DFT results

crystal	symmetry	case	method	remark	result
NiO	Fm-3m	-	DFT-r2SCAN	not the ground state; doubtful	spin polarisation near the Fermi level 42.11 %
Al<sub>2</sub>HfTi<sub>2</sub>	-	(100) slab, thickness t ≈ 7 Å (ordered-cell indices), Mg substitution at the outermost Al sites	DFT-HSE06	-	spin polarisation near the Fermi level 8.41 %; largest spin moment on one atom 1.218 μB
Ag<sub>2</sub>Ca<sub>2</sub>CoO<sub>2</sub>S<sub>2</sub>	I4/mmm, #139	-	DFT-PBEsol	-	spin polarisation near the Fermi level -73.54 %
Co3IrAl2Ga2	Pmmm	-	DFT-HSE06	-	spin polarisation near the Fermi level -22.55 %; largest spin moment on one atom 1.381 μB
Co<sub>2</sub>Ga<sub>4</sub>Zr<sub>3</sub>	P-6, #174	neutral Co on the Ga site (CoGa) (12-fold site), calculated in a cell of 27 atoms	DFT-r2SCAN	doubtful	spin polarisation near the Fermi level -8.92 %; net spin moment of the cell 2.783 μB; largest spin moment on one atom 1.943 μB
LaMnOTe2	C2/m	-	DFT-PBEsol	not the ground state; doubtful: the average over energy may be far from the value at the Fermi level itself, and can even change the other way	spin polarisation near the Fermi level 9.34 %
CsF<sub>3</sub>Fe	Pm-3m, #221	neutral vacant Cs site (VCs), calculated in a cell of 35 atoms	DFT-r2SCAN	-	spin polarisation near the Fermi level -100 %; net spin moment of the cell 29 μB; largest spin moment on one atom 3.930 μB
LaNiO<sub>4</sub>Sr	I4mm, #107	(100) slab, 9.5 Å thick film	DFT-r2SCAN	doubtful	spin polarisation near the Fermi level 9.18 %
Mg4Ag5Bi	P4/mmm	Mn substituting for Bi, 1 in 4	DFT-r2SCAN	-	spin polarisation near the Fermi level -7.53 %; net spin moment of the cell 4.718 μB; largest spin moment on one atom 4.570 μB
MgO<sub>10</sub>V<sub>4</sub>	Amm2, #38	substitutional Cr impurity at the vanadium site (Cr<sub>V</sub>) (8-fold site), 12.5% Cr doping	DFT-r2SCAN	-	spin polarisation near the Fermi level 91.03 %; net spin moment of the cell 5 μB; largest spin moment on one atom 0.960 μB